DFT results

[DFT (r2SCAN)] Sr₃Pt (P6₃22, No. 182): shear modulus = 11.8 GPa, Young's modulus (Y) = 30.0 GPa, Poisson's ratio ν = 0.26, ρ_calc = 4.48 g/cc, bulk modulus = 21.1 GPa, universal elastic anisotropy index = 0.06
[DFT (r2SCAN)] Mg₂B₂₄C (P4̄n2, No. 118): shear modulus = 208 GPa, Young's modulus (Y) = 472 GPa, Poisson's ratio ν = 0.13, ρ_calc = 2.62 g/cc, bulk modulus = 215 GPa, universal elastic anisotropy index = 0.03
[DFT (r2SCAN)] Ca₃Pt₂Ge₄ (C2/m, No. 12): shear modulus = 35.8 GPa, Young's modulus (Y) = 92.0 GPa, Poisson's ratio ν = 0.28, ρ_calc = 7.00 g/cc, bulk modulus = 68.9 GPa, universal elastic anisotropy index = 0.44
[r2SCAN+rVV10] BaGa₂Te₄ (I422, No. 97): shear modulus = 16.6 GPa, Young's modulus (Y) = 41.2 GPa, Poisson's ratio ν = 0.24, ρ_calc = 5.37 g/cc, bulk modulus = 26.4 GPa, universal elastic anisotropy index = 0.26
[DFT (r2SCAN)] SrPt₂InSi (P4/nmm, No. 129): shear modulus = 28.3 GPa, Young's modulus (Y) = 78.3 GPa, Poisson's ratio ν = 0.38, ρ_calc = 10.1 g/cc, bulk modulus = 109 GPa, universal elastic anisotropy index = 0.58
[DFT (r2SCAN)] ZrPdAgAl (F4̄3m, No. 216): shear modulus = 28.7 GPa, Young's modulus (Y) = 80.8 GPa, Poisson's ratio ν = 0.41, ρ_calc = 8.02 g/cc, bulk modulus = 144 GPa, universal elastic anisotropy index = 3.3
[r2SCAN+rVV10] AgGaTe₂ (P2₁/c, No. 14): shear modulus = 16.2 GPa, Young's modulus (Y) = 43.2 GPa, Poisson's ratio ν = 0.33, ρ_calc = 6.12 g/cc, bulk modulus = 42.6 GPa, universal elastic anisotropy index = 0.44; vs experiment: AgGaTe2 (chalcopyrite, I-42d): density = 6.05 g/cm³ (X-ray), bulk modulus = 35.7 GPa
[r2SCAN+rVV10] La₂Ge₂Te (R3̄m, No. 166): shear modulus = 25.1 GPa, Young's modulus (Y) = 66.5 GPa, Poisson's ratio ν = 0.33, ρ_calc = 6.56 g/cc, bulk modulus = 63.4 GPa, universal elastic anisotropy index = 3.5